[r2SCAN + Landauer transport] B at the Σ11(113)[1-10] STGB in bcc W, interstitial, 1.0 solute atoms/nm² (remark: this method missed its lab check on pure metals' clean boundaries; may not be converged): impurity-induced excess boundary resistance (resistance × area) = -0.010 fΩ m², resistance-area product = 1.33 fΩ m², electron reflection coefficient R (mean) = 53.4 %, ballistic Landauer conductance per unit area = 0.4005 ×10¹⁵ S/m²
[r²SCAN] single interstitial Be atom in a-Si₃N₄, in charge state 0, mean value across supercells (remark: a learned potential made the glass): host strain energy at the saddle point of the hop = 4.34 eV
[PBEsol ΔSCF on r2SCAN+rVV10 geometries] bare (10-10) face of AlN, surface N atom (bonded to 3 Al, and to B of the adsorbate; level with the adsorbate-free surface's top heavy atom) beside reacted B2H6 (rearranged), adsorbed at a surface density of 1.08 × 10¹⁴ per cm² (remark: its lab check passed, but had no case like this; other products may be lower): N 1s binding energy (referenced to the vacuum level of the adsorbate-free surface, calibrated to one measured line) = 401.87 eV, nitrogen 1s core-electron binding energy shift (ΔCEBE) from the same level in the substrate = 0.51 eV
[LAK on r2SCAN geometries] a-Ga-Zn-O (cation ratio Ga:Zn = 1:1), Zn atom (bonded to 4 O; 3.52 Å from the defect) at interstitial H (charge +1; as a hydroxyl; nearest metals Zn at 2.5 Å, Ga at 2.5 Å, Ga at 2.5 Å, Ga at 2.6 Å and Zn at 2.8 Å) (remark: such values missed their lab check; a learned potential made the glass; includes a lasting rearrangement of the glass): ⁶⁷Zn NQCC (C_Q) = 19.2 MHz